First-principles data

Crystal & Case & Functional & Remark & Result \\
\hline
HI* on dmpd-precovered Ru(0001) (1.3 dmpd/nm²) & 1.59 nm² cell, dmpd: 2,4-dimethylpentadienyl & r2SCAN+rVV10//rev-vdW-DF2 & the same calculation in rev-vdW-DF2 missed its lab check on clean surfaces; an adsorbed state may be short-lived & adsorbate binding energy (negative = attractive) -0.92 eV \\
indium substituting for silicon near the interface of amorphous SiO$_{2}$ on amorphous InGaZnO$_{4}$ & 4-coordinated site (all O) in amorphous SiO$_{2}$, 5.8 Å away from interface 2 & TASK & one site in one model; shallow levels aren't counted & energetically favored charge state with the Fermi level at the top of the valence band of amorphous InGaZnO$_{4}$ 2 e; charge state of lowest formation energy at the conduction band minimum of amorphous InGaZnO$_{4}$ -1 e \\
isolated slab with 6 metal-atom layers built from bulk ferroelectric Pca21 HfO$_{2}$ in the (111) orientation & P along [001], 1×2 supercell, 2 each of OH⁻ on the (+) polar surface and H⁺ on the (−) polar surface, Hf-site doping with 2 Y plus 1 O vacancy per 90 Å² supercell, Y in cation layer 1 counted from the (+) surface & one-shot HSE06 on r2SCAN+rVV10 orbitals and geometries & not checked against measurements & solution energy E$_{sol}$ with respect to C-type Y$_{2}$O$_{3}$ and monoclinic HfO$_{2}$ -1.180 eV per Y \\
tetragonal GeO$_{2}$ & Y$_\text{Ge}$ defect, charge 0, spin 1/2, about Cs symmetry, nucleus: O with 3 Ge at 1.88 to 1.93 Å, 2.58 Å from the atom with the most spin, mean of 2 alike & PBEsol on HSE06 geometries & - & ¹⁷O hyperfine coupling (A$_{xx}$ + A$_{yy}$ + A$_{zz}$)/3 -3.37 MHz; ¹⁷O dipolar hyperfine coupling T (A∥ = a$_{iso}$ + 2T) -7.96 MHz; ¹⁷O quadrupolar coupling constant C$_{Q}$ 6.95 MHz; integrated spin magnetization in the atom's Voronoi volume 0.048 electrons \\
F-43m SiGe host with manganese incorporated at 1.56% of the germanium lattice positions (3.7×10²⁰ cm⁻³) & neutral dopants arranged periodically in an ordered alloy, fixed undoped r2SCAN cell, without spin-orbit interaction & DFT-r2SCAN & not checked against measurements; its carriers are neither clearly free nor bound & total spin moment per impurity 3.01 μB; site-projected magnetic moment of Mn 3.52 μB; moment carried by the atoms neighbouring manganese -0.30 μB \\
InSb (F-43m) with Mg on 1.56% of the In sites (2.3×10²⁰ cm⁻³) & periodic array of neutral dopants, at the undoped r2SCAN+rVV10 lattice, no spin-orbit coupling & LAK on r2SCAN geometries & not checked against measurements & computed host E$_{g}$ without dopants 0.346 eV \\
O-vacancy defect near the interface between GeO$_{2}$ and Ge(001) & 2.7 Å into a-GeO$_{2}$ from interface 1, 2 Ge neighbors, E$_{F}$ = E$_{VBM}$(Ge), O$_{2}$ molecule reference & DFT-HSE06 & one site in one model; not checked against measurements & E^f (q = 0) 3.43 eV \\
amorphous GaZnO_x (Ga/Zn = 1/1) & Zn atom (bonded to 4 O; 3.80 Å from the defect) at an O vacancy (charge +2; the missing O was bonded to 1 Ga and 2 Zn; nearest metals Zn at 1.9 Å, Ga at 2.4 Å, Zn at 2.4 Å, Ga at 2.7 Å and Zn at 2.8 Å) & DFT-r2SCAN & such values missed their lab check; a learned potential made the glass & nuclear quadrupole coupling constant C_Q of ⁶⁷Zn 23.0 MHz; asymmetry parameter of the nuclear quadrupole interaction 0.75 \\
reactant complex of the gas-phase protolysis YCp3 + N2H4 → Y(NH2NH)Cp2 + CpH & S = 0 & ωB97X-D3(BJ) & - & r(H–C) for the bond made in the reaction 2.60 Å; Mayer bond order (MBO) of the H–C bond created during the reaction 0.00 \\
second intermediate in the aqueous cleavage of the Si-O bond of SiF3-OAl(OH)3⁻ (a cluster model of a silicate of Al) by OH⁻ & 3 further explicit waters, etchant at 1 mol/L, associative path; at this point: adduct & ωB97M-V/SMD//B3LYP-D4 & continuum solvation is poor at so high a charge & WBI(Si–O_leaving) 0.77; IAO partial charge of the central Si 1.97 e; IAO charge on the leaving O -1.08 e \\
aqueous [Ag(C3H4N2)2]⁺ & linear, singlet, ligand bound by 2 ring N, protonated at ring N ×2; ligand, in any protonation state: pyrazole & B3LYP-D4/C-PCM with 12 explicit outer waters & - & average distance from silver to the nitrogen donor in the ligand's ring 2.106 Å; number of hydrogen bonds accepted from the solute by outer-shell water molecules 2; number of H-bonds accepted from outer-shell waters 0.00 \\
β-Si3N4(0001) with 6.0 NH2 and 6.0 NH per nm² & reaction Al-N-H* + BCl3 → Al-N-BCl2* + HCl (next cycle's ligand exchange; following N-H* + AlMe3 → N-AlMe2* + CH4 and then N-AlMe2* + NH3 → N-AlMe(NH2)* + CH4 and then N-AlMe(NH2)* + NH3 → N-Al(NH2)2* + CH4; the grafted Al is bonded to one N and two NH2 of the surface), 1.50 nm² cell & transition-state theory on HSE06-D3(BJ)//r2SCAN+rVV10 & r2SCAN+rVV10 missed its lab check on barriers; the products lie above the transition state & log_10 k(100 °C) for barrier crossing by the adsorbed reactant (k in s⁻¹) 2.3; log_10 k(200 °C) for barrier crossing by the adsorbed reactant (k in s⁻¹) 4.5; log_10 k(300 °C) for barrier crossing by the adsorbed reactant (k in s⁻¹) 6.0; log_10 k(400 °C) for barrier crossing by the adsorbed reactant (k in s⁻¹) 7.0 \\
am-InGaZnO$_{4}$ & In atom (with a share of the trapped electrons; neighbours O at 2.16, 2.17, 2.22, 2.26 and 2.30 Å; nearest metal In at 3.03 Å; 1.9 Å from the defect) at an O vacancy with one H 2.4 Å away (charge -1; as H on metal; the missing O was bonded to 3 In and 1 Ga; the metals nearest to the vacant site are Ga at 1.4 Å, In at 1.9 Å, In at 2.1 Å, In at 2.5 Å and Ga at 3.4 Å) & DFT-r2SCAN & a learned potential made the glass; it may ionize in a larger cell; metals trap two of the electrons, and in HSE06 such forms are almost never as stable as charge +1 & additional s electron count in the atom's sphere compared with its defect-free value 0.07 \\
Pd(111) (clean surface) & C atom (bonded to 3 H and Si; one of 2 alike) of intact adsorbed SiMe2(NMe2)2, θ = 0.95 nm⁻² & PBEsol ΔSCF on r2SCAN+rVV10 geometries & its lab check passed, but had no case like this & C 1s core-level binding energy relative to E$_{F}$ (calibrated against one experimental peak) 284.16 eV \\
zinc blende ZnO with Mn on 25% of the cation sites & stress-free, one quasi-random Zn36Mn12O48 cell & r2SCAN+rVV10 & not checked against measurements; an electronic state is unsure; a structure has almost no gap, so the k-mesh may be too coarse & ΔE relative to wurtzite 16.2 meV per formula unit \\
antipolar orthorhombic (Pbca) Hf0.5Zr0.5O2 with N on 3.12% of the anion sites and F on 3.12% of the anion sites & σ = 0, single SQS configuration, Hf$_{16}$Zr$_{16}$O$_{60}$N$_{2}$F$_{2}$ & HSE06 on r2SCAN+rVV10 geometries & not checked against measurements & highest occupied state relative to that of the ferroelectric Pca2_1 phase (anion alignment) 0.09 eV; anion-aligned conduction band edge, with the polar Pca21 phase's conduction band edge as zero -0.12 eV \\